{"formula": "BN", "sg": "#187", "case": "ε_biax = +3% in the (0001) plane, all other strains zero", "xc": "GFN1-xTB (tight binding)", "energy relative to the unstrained cell [meV/atom]": 51.23, "mean in-plane stress, positive in tension [GPa]": 27.44}
{"formula": "AlH3", "sg": "#167", "case": "+1% biaxial strain parallel to (10-10)", "xc": "r²SCAN", "energy relative to the unstrained cell [meV/atom]": 0.559, "mean in-plane stress, positive in tension [GPa]": 1.232}
{"formula": "ordered Sc0.5Ga0.5N", "sg": "#166", "case": "+1% biaxial strain parallel to (0001)", "xc": "RPBE", "energy relative to the unstrained cell [meV/atom]": 2.886, "mean in-plane stress, positive in tension [GPa]": 4.391}
{"formula": "zinc-blende GaAs", "sg": "F-43m", "case": "-3% biaxial strain in the (001) plane", "xc": "PBE", "energy relative to the unstrained cell [meV/atom]": 15.11, "mean in-plane stress, positive in tension [GPa]": -3.528}
{"formula": "rutile MgF2", "sg": "#136", "case": "uniaxial [001] strain of +2%, laterally clamped", "xc": "PET-MAD-S 1.6 (machine-learned potential)", "energy relative to the unstrained cell [meV/atom]": 2.630, "uniaxial stress, positive in tension [GPa]": 3.857}
{"formula": "AlBNP", "sg": "#160", "case": "shear strain of +4.5% between the [1-100] and [0001] directions", "xc": "PBE+D3", "energy relative to the unstrained cell [meV/atom]": 6.134, "shear stress [GPa]": 3.731}
{"formula": "body-centered cubic Mo", "case": "shear strain of +0.75% between the [110] and [001] directions", "xc": "spline MEAM (force field)", "energy relative to the unstrained cell [meV/atom]": 0.267, "shear stress [GPa]": 0.719}
{"formula": "w-InN", "case": "ε_biax = +2.4% in the (0001) plane, all other strains zero", "xc": "PBEsol", "energy relative to the unstrained cell [meV/atom]": 16.06, "mean in-plane stress, positive in tension [GPa]": 6.983}
{"formula": "YNi2B2C", "sg": "#139", "case": "ε_biax = -3% in the (001) plane, all other strains zero", "xc": "MACE-MPA-0 (machine-learned potential)", "energy relative to the unstrained cell [meV/atom]": 29.13, "mean in-plane stress, positive in tension [GPa]": -15.64}
{"formula": "ordered Mg0.75Zn0.25O", "sg": "#221", "case": "-3% biaxial strain parallel to (001)", "xc": "PBEsol+D3(BJ)", "energy relative to the unstrained cell [meV/atom]": 20.77, "mean in-plane stress, positive in tension [GPa]": -12.92}
{"formula": "MgZn2O3", "sg": "#139", "case": "-1.5% axial strain in the [001] direction", "xc": "rigid-ion Morse (force field)", "energy relative to the unstrained cell [meV/atom]": 1.785, "uniaxial stress, positive in tension [GPa]": -4.234}
{"formula": "antifluorite Na2Se", "case": "ε_biax = +2% in the (110) plane, all other strains zero", "xc": "PBEsol", "energy relative to the unstrained cell [meV/atom]": 3.702, "mean in-plane stress, positive in tension [GPa]": 1.105}
{"formula": "3R-CuAlO2", "case": "+0.75% axial strain in the [11-20] direction", "xc": "PBEsol", "energy relative to the unstrained cell [meV/atom]": 0.402, "uniaxial stress, positive in tension [GPa]": 1.992}
{"formula": "beta-cristobalite SiO2", "sg": "I-42d", "case": "+3% biaxial strain in the (001) plane", "xc": "BKS (force field)", "remark": "doubtful: it relaxed to a cell whose proportions differ from the given one's by over 8%", "energy relative to the unstrained cell [meV/atom]": 12.67, "mean in-plane stress, positive in tension [GPa]": 3.970}
{"formula": "KTaO3", "sg": "Pm-3m", "case": "-1.2% biaxial strain in the (001) plane", "xc": "PBE", "energy relative to the unstrained cell [meV/atom]": 6.034, "mean in-plane stress, positive in tension [GPa]": -5.982}
{"formula": "GaBPSb", "sg": "P3m1", "case": "-4.5% uniaxial strain along [0001]", "xc": "AM05", "energy relative to the unstrained cell [meV/atom]": 29.43, "uniaxial stress, positive in tension [GPa]": -11.14}